DFT results

Q: What does rev-vdW-DF2 give for the band of the Si-O stretch of OH bonded to Si (mixed with the motion of the slab's own bonds; one mode per cell) at the reacting site before the step O-HfCl3* + H2O → O-HfCl2(OH)* + HCl (earlier: HfCl4 binds at O-H and loses Cl as HCl) on hydroxylated α-cristobalite SiO2(101) (single silanols, 4.9 OH/nm²) (cell area 1.6 nm²) (remark: not checked against measurements)?
A: The IR intensity per cell with the field normal to the surface is 18 km/mol.

Q: What does PBEsol give for the band of the Si-H stretch of SiH bonded to Si (one mode per cell) at the reacting site after the step SiH3* → SiH* + H2(g) (at two bonded surface atoms (Si-SiH3 and Si-H)) on Si(110) slab with H atoms on the remaining surface sites (cell area 1.3 nm²) (remark: not checked against measurements; the product may have lower forms)?
A: The IR intensity per cell with the field normal to the surface is 5.8 km/mol.